DFT results

| formula | space group | theory | result |
|---|---|---|---|
| orthorhombic BaMg2Te3 | Cmcm, no. 63 | r2SCAN | crystal density 4.87 g/cc; energy above the lowest-energy combination of other phases 60 meV atom⁻¹; atomisation energy per atom 3.40 eV per atom |
| Li5AsO | Ama2 | r²SCAN+rVV10 | crystal density 2.43 g/cc; energy above the lowest-energy combination of other phases 37 meV atom⁻¹; atomisation energy per atom 3.29 eV per atom |
| monoclinic Sc2Ti3IrO12 | P2/c, no. 13 | r²SCAN+U | crystal density 5.25 g/cc; energy above the lowest-energy combination of other phases 23 meV atom⁻¹ |
| rhombohedral SnGe5Si | R-3m, no. 166 | r2SCAN | crystal density 5.02 g/cc; energy above the lowest-energy combination of other phases 51 meV atom⁻¹; atomisation energy per atom 3.85 eV per atom; density of states at the Fermi level 0.01 per eV per atom |